Lu₂BiO₂ (space group I4/mmm, #139) | MACE-MPA-0 (machine-learned potential) (remark: without LO-TO splitting) | highest phonon wavenumber at q = 0 (without LO–TO splitting) 513 1/cm
Rh₄PtGa₅ (space group P4/mmm, #123) | MACE-MPA-0 (machine-learned potential) (remark: without LO-TO splitting) | highest phonon wavenumber at q = 0 (without LO–TO splitting) 209 1/cm
CoPtNi2Al2 (space group P4mm) | r2SCAN (remark: without LO-TO splitting) | highest phonon wavenumber at q = 0 (without LO–TO splitting) 347 1/cm
MgMnSi (space group P4/nmm, #129) | r2SCAN (remark: doubtful; without LO-TO splitting) | highest phonon wavenumber at q = 0 (without LO–TO splitting) 357 1/cm
Ca₆IrAg₅ (space group Cmmm, #65) | MACE-MPA-0 (machine-learned potential) (remark: without LO-TO splitting) | highest phonon wavenumber at q = 0 (without LO–TO splitting) 188 1/cm
Hf₂Au₈Zn (space group Immm, #71) | PBEsol (remark: without LO-TO splitting) | highest phonon wavenumber at q = 0 (without LO–TO splitting) 232 1/cm
MgScHf (space group P4/nmm, #129) | PBEsol (remark: without LO-TO splitting) | highest phonon wavenumber at q = 0 (without LO–TO splitting) 250 1/cm
SrMnF₆ (space group R3̄m, #166) | PET-OMat-S (machine-learned potential) (remark: without LO-TO splitting) | highest phonon wavenumber at q = 0 (without LO–TO splitting) 578 1/cm
Ca₃PdZn₈ (space group C2/m, #12) | MACE-MPA-0 (machine-learned potential) (remark: without LO-TO splitting) | highest phonon wavenumber at q = 0 (without LO–TO splitting) 171 1/cm
RbAgI₂ (space group I4̄m2, #119) | PBEsol (remark: without LO-TO splitting) | highest phonon wavenumber at q = 0 (without LO–TO splitting) 109 1/cm
VPt3Zn2 (space group P4/mmm) | MACE-MPA-0 (machine-learned potential) (remark: without LO-TO splitting) | highest phonon wavenumber at q = 0 (without LO–TO splitting) 233 1/cm
Ti₆GaN (space group R3̄, #148) | PBEsol (remark: without LO-TO splitting) | highest phonon wavenumber at q = 0 (without LO–TO splitting) 633 1/cm
Mn₄NiAuN₂ (space group P6̄m2, #187) | PBEsol (remark: without LO-TO splitting) | highest phonon wavenumber at q = 0 (without LO–TO splitting) 533 1/cm
Pb₂CdS₃ (space group Cmcm, #63) | PET-OMAD-S (machine-learned potential) (remark: without LO-TO splitting) | highest phonon wavenumber at q = 0 (without LO–TO splitting) 254 1/cm
Pd4AuIn (space group C2/m) | PET-MAD-S 1.6 (machine-learned potential) (remark: without LO-TO splitting) | highest phonon wavenumber at q = 0 (without LO–TO splitting) 189 1/cm
Be6NiZn (space group R-3m) | PET-OMat-S (machine-learned potential) (remark: without LO-TO splitting) | highest phonon wavenumber at q = 0 (without LO–TO splitting) 581 1/cm
TlTaF₆ (space group Fm3̄m, #225) | PBEsol (remark: without LO-TO splitting) | highest phonon wavenumber at q = 0 (without LO–TO splitting) 678 1/cm
VTe₂H (space group R3m, #160) | rVV10 (remark: without LO-TO splitting) | highest phonon wavenumber at q = 0 (without LO–TO splitting) 782 1/cm
Fr₂MoOCl₅ (space group I4mm, #107) | PBEsol (remark: without LO-TO splitting) | highest phonon wavenumber at q = 0 (without LO–TO splitting) 951 1/cm
NiZn2Al6 (space group P-62m) | PBEsol (remark: without LO-TO splitting) | highest phonon wavenumber at q = 0 (without LO–TO splitting) 322 1/cm
CrRh₄ (space group I4/m, #87) | SevenNet-l3i5 (machine-learned potential) (remark: without LO-TO splitting) | highest phonon wavenumber at q = 0 (without LO–TO splitting) 217 1/cm
Rh2In2Sn (space group P-3m1) | PET-OMAD-S (machine-learned potential) (remark: without LO-TO splitting) | highest phonon wavenumber at q = 0 (without LO–TO splitting) 194 1/cm
Sc₂HfGe₂ (space group P4/mbm, #127) | PBEsol (remark: without LO-TO splitting) | highest phonon wavenumber at q = 0 (without LO–TO splitting) 270 1/cm
YSeF (space group P4/nmm, #129) | SevenNet-0 (machine-learned potential) (remark: without LO-TO splitting) | highest phonon wavenumber at q = 0 (without LO–TO splitting) 294 1/cm
Mg₆Rh₂Pd (space group P3̄m1, #164) | PBEsol (remark: without LO-TO splitting) | highest phonon wavenumber at q = 0 (without LO–TO splitting) 332 1/cm
NaTaOCl₄ (space group C2/m, #12) | rev-vdW-DF2 (remark: without LO-TO splitting) | highest phonon wavenumber at q = 0 (without LO–TO splitting) 480 1/cm
YScPd (space group Pnma, #62) | PBEsol (remark: without LO-TO splitting) | highest phonon wavenumber at q = 0 (without LO–TO splitting) 229 1/cm
Y₂BiSbO₈ (space group Cmmm, #65) | SevenNet-0 (machine-learned potential) (remark: without LO-TO splitting) | highest phonon wavenumber at q = 0 (without LO–TO splitting) 667 1/cm
Co4Ni5 (space group I4/mmm) | MACE-MPA-0 (machine-learned potential) (remark: without LO-TO splitting) | highest phonon wavenumber at q = 0 (without LO–TO splitting) 251 1/cm
Ta₃Pt₄ (space group I4/mmm, #139) | PET-OMAD-S (machine-learned potential) (remark: without LO-TO splitting) | highest phonon wavenumber at q = 0 (without LO–TO splitting) 186 1/cm
Sn2NiF6 (space group P-3) | SevenNet-0 (machine-learned potential) (remark: doubtful: it relaxed to a cell whose proportions differ from the given one's by over 8%; without LO-TO splitting) | highest phonon wavenumber at q = 0 (without LO–TO splitting) 348 1/cm
KAuS3 (space group C2/c) | PET-OMat-S (machine-learned potential) (remark: without LO-TO splitting) | highest phonon wavenumber at q = 0 (without LO–TO splitting) 421 1/cm